Computed values

Ge(111) with a monolayer of H (one on each outermost Ge atom), etch step (*Ge)3GeF + HF(g) + HF(g) → (*Ge)2GeF2 + *GeH + HF(g) (HF breaking the Ge-Ge back bond, with a second HF as the proton's relay), 1.25 nm² slab model; r2SCAN+rVV10 (remark: its k-points omit Γ, so the gap may be too wide); lowest unoccupied energy level of the slab relative to vacuum after the reaction step and removal of any gaseous product -3.65 eV
H-passivated Si(111) with a single H on every outermost Si atom, reaction Si-H* + GaMe3 → Si-GaMe2* + CH4 (ligand exchange on a hydrogen-ended surface), lateral cell size 1.15 nm²; HSE06-D3(BJ)//r2SCAN+rVV10 (remark: its k-points omit Γ, so the gap may be too wide); slab LUMO energy relative to vacuum after the reaction step (any gaseous product removed) -3.23 eV
α-cristobalite SiO<sub>2</sub>(101) surface with 4.9 single silanols/nm², etch step (*CH2)(*O)2SiF + HF(g) + HF(g) → (*CH2)(*O)SiF2 + *OH + HF(g) (HF breaking the Si-O back bond, with a second HF as the proton's relay; CH2 in place of one of the site's O neighbours), 1.63 nm² slab model; HSE06-D3(BJ)//r2SCAN+rVV10; lowest unoccupied energy level of the slab relative to vacuum after the reaction step and removal of any gaseous product -1.38 eV
Si0.5Ge0.5(100)-(2×1), with one H on each dimer atom, etch step (*Si)2SiF2 + HF(g) + H2O(g) → (*Si)SiF3 + *SiH + H2O(g) (HF breaking the Si-Si back bond, with H2O as the proton's relay; once the site has reacted with 1 HF), at the Si that starts bonded to F at 1.60, F at 1.61, Si at 2.34 and Si at 2.35 Å, whose 2.35 Å bond breaks, 1.22 nm² cell; r2SCAN+rVV10 (remark: its k-points omit Γ, so the gap may be too wide; one random arrangement of the alloy); lowest unoccupied energy level of the slab relative to vacuum after the reaction step and removal of any gaseous product -3.55 eV
NH<sub>2</sub>/NH-terminated β-Si<sub>3</sub>N<sub>4</sub>(0001) (6.0 and 6.0 nm⁻², respectively), reaction N-SiH3* + NH2 → N-SiH2* + NH3 (hydrogen abstraction by a radical; following N-H* + SiH3(NiPr2) → N-SiH3* + HNiPr2; the grafted Si is bonded to one NH of the surface), lateral cell size 1.50 nm²; HSE06-D3(BJ)//r2SCAN+rVV10; slab LUMO energy relative to vacuum after the reaction step (any gaseous product removed) -2.01 eV